First-principles data

BaCuPO4 (I-4) by HSE06 (remark: doubtful: it relaxed to a cell whose proportions differ from the given one's by over 8%) → formation energy -2.3 eV atom⁻¹
SrPd2ZnAl (I-4m2) by PET-OMat-S (machine-learned potential) → formation energy -0.6 eV atom⁻¹
In2Au4SbAs (I4/mmm) by PBEsol → formation energy 0.0 eV atom⁻¹
monoclinic Ga₂Te₅ (digallium pentatelluride) (C2/c, No. 15) by rev-vdW-DF2 (remark: doubtful: it includes the strain energy of another functional's geometry) → formation energy -0.2 eV atom⁻¹